DFT results

r2SCAN+rVV10 run on rhombohedral BaHg₂Bi₂ intermetallic (R3̄m) finished: mass density = 10.11 g/cm3, formation energy with respect to competing phases = 7 meV/atom, atomisation energy per atom = 2.23 eV atom⁻¹, total DOS at the Fermi energy = 0.289 per eV per atom
r2SCAN run on hexagonal Mg₂AuZn₃ intermetallic (P6₃/mmc) finished: width of the hyperbolic energy window = 0.00 eV, CIELAB chroma C*_ab = 4, lightness L* = 89, colour coordinate a* = 1, b* component in CIE L*a*b* color space = 4, lowest of the three principal plasma energies = 5.27 eV
r2SCAN+rVV10 run on tetragonal SrCd₂Al₂ intermetallic (I4/mmm) finished: net magnetic moment μ = 0.00 μB per atom
PBE run on Rb2SnTe5 (I4/mcm) finished: hole density-of-states effective mass = 5.393 mₑ, separation ΔE between the top valence band and the next lower band at the hole band edge = 0.06 eV
r2SCAN+rVV10 run on rhombohedral Ra₃SnSeS₃ (R3m) finished: atomic volume = 35.2 A^3/atom
PBEsol run on hexagonal BaMg₃In₂ intermetallic (P6/mmm) finished: formation energy per atom = -0.23 eV atom⁻¹
r2SCAN run on YIn2 (P63/mmc) finished: mass density = 6.99 g/cm3, atomisation energy per atom = 3.51 eV atom⁻¹, total DOS at the Fermi energy = 0.497 per eV per atom
HSE06 run on orthorhombic MgGa₂Ge₂O₈ (Cmce) finished: calculated band gap = 4.10 eV
PBEsol, quasi-harmonic to first order run on Li4Mg2GaAl (P-4m2) finished: direction-averaged linear CTE at 300 K from PBEsol = 27.1 ppm/°C, PBEsol Grüneisen parameter γ at 300 K = 1.31
LDA run on hexagonal zirconium niobium molybdenum nitride ZrNb₂MoN₄ (P6̄m2) finished: mass density = 8.41 g/cm3, total DOS at the Fermi energy = 0.34 per eV per atom
r2SCAN run on TaBe2 (Fd-3m) finished: mass density = 9.59 g/cm3, formation energy with respect to competing phases = 31 meV/atom, atomisation energy per atom = 5.40 eV atom⁻¹, total DOS at the Fermi energy = 0.41 per eV per atom; vs lab value: density 9.79 g/cm³ (powder, pycnometry)
PBE run on rhombohedral lead bismuth oxide PbBi₂O₄ (R3̄m) finished: formation energy per atom = -1.08 eV atom⁻¹
r2SCAN run on tetragonal Ba₂O(O₂) (P4mm) finished: low-frequency dielectric constant = 16.7
HSE06 run on tetragonal Ag₂GaTe₂I (I4̄m2) finished: calculated band gap = 0.82 eV
r2SCAN+rVV10 run on hexagonal K₆HgTeSe₃ (P6₃mc) finished: net magnetic moment μ = 0.00 μB per atom
r2SCAN, of the electrons alone, at long wavelengths run on orthorhombic NaWO₂N (P2₁2₁2₁) finished: n_max − n_min = 0.178, refraction index = 2.601
r2SCAN run on Tl2Pd3S4 (Fmmm) finished: atomic volume = 22.7 A^3/atom
r2SCAN run on orthorhombic Sr₇Ti₉P₄O₁₆ (Amm2) finished: atomic volume = 14.1 A^3/atom
the Bethe-Salpeter equation (on r2SCAN's bands) run on orthorhombic rubidium gold selenide RbAuSe (Cmcm) finished: Bethe-Salpeter binding energy E_b of the first singlet exciton = 0.399 eV, energy offset ΔE of the lowest optically bright exciton from the lowest singlet state = 216 meV
r2SCAN run on tetragonal lithium tungsten oxide Li₄WO₅ (I4) finished: atomic volume = 8.8 A^3/atom
r2SCAN+rVV10 run on orthorhombic potassium scandium chloride KScCl₄ (Cmcm) (remark: without LO-TO splitting) finished: ω_max(Γ) = 349 1/cm
r2SCAN run on cubic Hg₄Te₃Se (P4̄3m), temperature: 300 finished: zero-doping thermoelectric power at 300 K common to the two scattering models = -44 μV K⁻¹
r2SCAN, at 300 K with vibrations run on ScReB2 (Pnma) finished: mean atomic volume at T = 300 K (r²SCAN, lattice vibrations included) = 11.55 A^3/atom
PBEsol run on cubic RbKSn₄ intermetallic (F4̄3m), compare: mixture finished: V_0 (PBEsol) = 30.88 A^3/atom, PBEsol formation enthalpy ΔH_f at 0 K = -0.201 eV atom⁻¹